compound & symmetry & theory & DOS within ~0.2 eV of EF [states/eV per atom] & average Fermi velocity [10⁵ m/s] \\
\hline
Rh & I4/mmm & LDA & 1.463 & 5.317 \\